DFT results

Within DD-RSH-CAM, Y2Sc4InN7 [R-3m] is found to have a computed largest E_g near the Fermi energy of 1.453 eV and a computed occupied-unoccupied gap of 1.453 eV.